Calculated properties

DFT-PBEsol gives Ti₃Ir₃GeSi₂ (P6̄2m, hexagonal) (remark: doubtful: it includes the strain energy of another functional's geometry) an energy of formation of -0.88 eV per atom.
DFT-PBEsol gives cobalt nickel silicide (CoNi₃Si₂) (P3̄m1, trigonal) (remark: doubtful: it includes the strain energy of another functional's geometry) an energy of formation of -0.53 eV per atom.
DFT-PBEsol predicts that Nb₂AlC MAX phase (P6₃/mmc, hexagonal) has an energy of formation of -0.59 eV per atom.
DFT-PBEsol gives CoNiCu4 (R-3m) an energy of formation of 0.62 eV per atom.
WC gives HfGeSiSe₆ (P2, monoclinic) (remark: doubtful: it includes the strain energy of another functional's geometry) an energy of formation of -0.27 eV per atom.
DFT (r2SCAN) predicts that MnSi2 (I4/mmm) has an energy of formation of -0.19 eV per atom.
PET-OMat-S (machine-learned potential) predicts that aluminum selenide (Al₂Se₃) (P6₁, hexagonal) has an energy of formation of -0.84 eV per atom. Experiment gives Al2Se3 (phase not stated) a formation enthalpy of -129 kcal/mol (298 K).
DFT (LDA) predicts that niobium tungsten sulfide (NbW₃S₈) (Pmm2, orthorhombic) (remark: doubtful: it includes the strain energy of another functional's geometry) has an energy of formation of -1.16 eV per atom.
DFT (LDA) predicts that CoSn intermetallic (Pm3̄m, cubic) has an energy of formation of 0.14 eV per atom. In the lab, CoSn (P6/mmm) shows a formation enthalpy of -0.15 eV/atom (298 K).
PET-OMAD-S (machine-learned potential) gives In4AlGaAs6 (C222) an energy of formation of -0.24 eV per atom.
DFT-PBEsol gives MnRu₃ intermetallic (P4/mmm, tetragonal) (remark: doubtful: it includes the strain energy of another functional's geometry) an energy of formation of 0.09 eV per atom.
DFT-PBEsol predicts that Pd₃Ag₃Sn₂ intermetallic (Pmm2, orthorhombic) has an energy of formation of -0.28 eV per atom.
DFT (r2SCAN) gives Ti₃Ag intermetallic (Pm3̄n, cubic) an energy of formation of 0.02 eV per atom.
DFT-PBE gives zinc tin oxide (ZnSn₅O₆) (Cm, monoclinic) an energy of formation of -1.25 eV per atom.
PW91 gives a sheet of SnGaSbTe₄ (remark: doubtful: it includes the strain energy of another functional's geometry) an energy of formation of -0.16 eV per atom.
DFT-PBE predicts that CdIn₄As₄Te (R3m, rhombohedral) has an energy of formation of -0.26 eV per atom.
DFT-PBE predicts that ordered Ga₁.₅Al₀.₅O₃ (Cm, monoclinic) has an energy of formation of -2.12 eV per atom.
PET-OMAD-S (machine-learned potential) predicts that ZnPbSTe (R3m, rhombohedral) has an energy of formation of -0.34 eV per atom.
PET-MAD-S 1.6 (machine-learned potential) predicts that ordered Ta₀.₂₅Nb₀.₇₅N (Cmmm, orthorhombic) has an energy of formation of -1.10 eV per atom.
DFT-PBEsol gives tungsten sulfide (WS₃) (P4/mbm, tetragonal) an energy of formation of -0.16 eV per atom.
DFT (r2SCAN) gives MnAs (Fm-3m) an energy of formation of -0.42 eV per atom. Measurements on MnAs (P63/mmc) find a formation enthalpy of -14 kcal/mol (298 K).
DFT-PBEsol predicts that Sc2YN3 (P-3m1) has an energy of formation of -1.98 eV per atom.
DFT-PBEsol gives PtSn₂ intermetallic (I4/mmm, tetragonal) (remark: doubtful: it includes the strain energy of another functional's geometry) an energy of formation of -0.27 eV per atom.
DFT (r2SCAN) predicts that platinum palladium silicide (PtPd₃Si₄) (Amm2, orthorhombic) (remark: doubtful: it includes the strain energy of another functional's geometry) has an energy of formation of -0.49 eV per atom.
DFT-PBE gives neodymium vanadium chromium oxide (Nd₂VCrO₆) (P4/mmm, tetragonal) an energy of formation of -2.74 eV per atom.
rev-vdW-DF2 gives AuAlAsCl (P3m1) an energy of formation of -0.12 eV per atom.
PBE+D3(BJ) gives WReS₃Se (P3m1, trigonal) an energy of formation of -0.57 eV per atom.
DFT-PBE predicts that PbZnS2 (P-6m2) (remark: doubtful: it includes the strain energy of another functional's geometry) has an energy of formation of -0.30 eV per atom.
DFT-PBEsol gives sodium bismuth titanium oxide (NaBiTi₂O₆) (I4̄2m, tetragonal) an energy of formation of -2.50 eV per atom.
DFT (r2SCAN) predicts that Cd2ZnO3 (Imm2) has an energy of formation of -1.30 eV per atom.
DFT-PBEsol predicts that CdS (P63mc) (started as P63mc) has an energy of formation of -0.62 eV per atom. As measured, CdS (hexagonal, P63mc) has a formation enthalpy of -161.9 kJ/mol.
PET-OMat-S (machine-learned potential) gives lead cadmium sulfide (PbCdS₂) (P6̄m2, hexagonal) (remark: doubtful: it includes the strain energy of another functional's geometry) an energy of formation of -0.35 eV per atom.